Computed values

Task: estimate the PBEsol+D3(BJ) result for BaCaPI (Pmm2).
Answer: mean electron mass 0.35 m_e

Q: What does PBEsol give for MgGeNP (P3m1)?
A: The mean electron mass is 0.30 m_e.

Q: What does WC give for Mg6ZnS7 (R-3m)?
A: The mean electron mass is 0.39 m_e.

Q: What does LDA give for monoclinic In2Al2SbAs3 (Pm)?
A: The mean electron mass is 0.04 m_e.

Q: What does revPBE give for HfTiO4 (Pc)?
A: The mean electron mass is 2.06 m_e.

Q: What does PBE give for rhombohedral Sc2CaSnO6 (R3)?
A: The mean electron mass is 0.58 m_e.

Q: What does r2SCAN give for rhombohedral Si3GeO8 (R-3)?
A: The mean electron mass is 0.42 m_e.

Q: What does r2SCAN give for trigonal YLuAl2O6 (P-3m1) (biaxially strained by -1% in the (10-10) plane)?
A: The mean electron mass is 0.40 m_e.

Q: What does PBEsol give for monoclinic Y2GeSiO7 (Pm)?
A: The mean electron mass is 0.49 m_e.

Task: estimate the PBE result for orthorhombic InGaAlN3 (Cmc21) (at 10 GPa).
Answer: mean electron mass 0.20 m_e

Q: What does TPSS give for tetragonal ZrTiO4 (P-4m2) (remark: doubtful)?
A: The mean electron mass is 1.08 m_e.

Task: estimate the PBEsol result for monoclinic LiPSe2 (Cc) (biaxially strained by +1.6% in the (100) plane).
Answer: mean electron mass 0.38 m_e

Q: What does PBEsol give for rhombohedral InFeO3 (R-3) (remark: doubtful)?
A: The mean electron mass is 2.47 m_e.

Task: estimate the rev-vdW-DF2 result for monoclinic Ge8SSe7 (Pm) (biaxially strained by -1.5% in the (001) plane).
Answer: mean electron mass 0.21 m_e

Task: estimate the PBE result for tetragonal Cd2SeS (P-4m2) (+1% uniaxial deformation along [100]).
Answer: mean electron mass 0.09 m_e

Q: What does PBE give for WMo3O12 (Pm) (-1% biaxial strain in the (001) plane)?
A: The mean electron mass is 0.76 m_e.

Task: estimate the PBE result for Pb2CaMoO6 (Fm-3m).
Answer: mean electron mass 0.74 m_e

Task: estimate the LDA result for trigonal In5AlN6 (P31m).
Answer: mean electron mass 0.06 m_e

Q: What does revPBE give for tetragonal TaO2F (P4/mmm) (remark: doubtful)?
A: The mean electron mass is 0.55 m_e.

Q: What does rev-vdW-DF2 give for monoclinic HfPtS4 (P2/m)?
A: The mean electron mass is 0.45 m_e.

Q: What does PBEsol give for tetragonal HgBe4Te5 (I-4)?
A: The mean electron mass is 0.44 m_e.

Q: What does LDA give for rhombohedral InAlO3 (R32)?
A: The mean electron mass is 0.27 m_e.

Task: estimate the PBEsol result for β-NaFeO2-type MgSiN2.
Answer: mean electron mass 0.36 m_e

Q: What does PBE give for monoclinic TiO2 (P21/c) (with the lattice vectors of ZrO2)?
A: The mean electron mass is 1.43 m_e.
Measurements on unstrained TiO2 (anatase, I41/amd) find an electron mass of 1 m_e (approximate).

Q: What does PW91 give for orthorhombic KCu2NbSe4 (Ama2) (at 1 GPa) (remark: doubtful)?
A: The mean electron mass is 1.42 m_e.

Q: What does r2SCAN give for rhombohedral Pb2ZrTiO6 (R3m) (biaxially strained by +1% in the (0001) plane)?
A: The mean electron mass is 1.59 m_e.

Task: estimate the PBEsol result for monoclinic Sn2Ge3SiN8 (C2/m).
Answer: mean electron mass 0.20 m_e

Q: What does PBE give for a sheet of SnCdSe2 (uniaxially strained by +1.5% along a shortest lattice vector)?
A: The mean electron mass is 0.34 m_e.

Task: estimate the PBE result for monoclinic CsBi (P21/c).
Answer: mean electron mass 0.53 m_e

Q: What does mBJ give for TaNbSe5 (Cm)?
A: The mean electron mass is 1.01 m_e.

Q: What does GLLB-SC give for a sheet of MgP2SnS6 (ε_biax = -1.6% in plane)?
A: The mean electron mass is 0.65 m_e.

Q: What does PBEsol give for trigonal HfTi2O6 (P-3m1) (with the lattice vectors of HfZr2O6) (remark: doubtful)?
A: The mean electron mass is 1.76 m_e.